Calculated properties

- SrMo3B4O12 (space group P1): hybrid DFT (HSE06) highest Mo on-site moment magnitude within atom-centered spheres 1.70 μ_B
- Ag2AlF6 (space group P21/c): hybrid DFT (HSE06) highest Ag on-site moment magnitude within atom-centered spheres 0.34 μ_B
- Ba4Cu6F19 (space group I23): hybrid DFT (HSE06) highest Cu on-site moment magnitude within atom-centered spheres 0.70 μ_B
- V2BaCl6 (space group P-31m): hybrid DFT (HSE06) highest V on-site moment magnitude within atom-centered spheres 2.51 μ_B
- MnCd2Cs3Br9 (space group P-3m1): hybrid DFT (HSE06) highest Mn on-site moment magnitude within atom-centered spheres 4.54 μ_B
- C8H12Cl2CuN6 (space group P21/c): hybrid DFT (HSE06) highest Cu on-site moment magnitude within atom-centered spheres 0.70 μ_B
- NiIr2S4 (space group Fd-3m): hybrid DFT (HSE06) highest Ni on-site moment magnitude within atom-centered spheres 1.43 μ_B
- RbCuFe2Br8 (space group C2/m): hybrid DFT (HSE06) highest Fe on-site moment magnitude within atom-centered spheres 3.91 μ_B, highest Br on-site moment magnitude within atom-centered spheres 0.12 μ_B
- AlMnYO5 (space group Pbam): hybrid DFT (HSE06) highest Mn on-site moment magnitude within atom-centered spheres 2.60 μ_B
- CrCoO4H2 (space group P-3m1): hybrid DFT (HSE06) highest Cr on-site moment magnitude within atom-centered spheres 2.43 μ_B
- NiMg14CaO16 (space group P4/mmm): hybrid DFT (HSE06) highest Ni on-site moment magnitude within atom-centered spheres 1.70 μ_B
- C14H24Cu2O22 (space group P-1): hybrid DFT (HSE06) highest Cu on-site moment magnitude within atom-centered spheres 0.78 μ_B